Calculated properties

At the PBE0-D3(BJ)//ωB97X-D3(BJ) level, the gas-phase dissociation Nb(NtBu)(OH)3 → Nb(NtBu)(OH)2 + OH (remark: not checked against measurements) shows a bond dissociation energy at 0 K of 4.95 eV.
According to DFT-r2SCAN, an O atom (bonded to 1 In and 2 Ga at 1.84 to 2.17 Å) in a-In–Ga–Zn–O with cation ratio In:Ga:Zn = 1:3:2 (defect-free, quenched sample 7) (remark: such values missed their lab check; a learned potential made the glass) has a ¹⁷O quadrupolar coupling constant C_Q of 5.26 MHz and a η_Q of 0.10.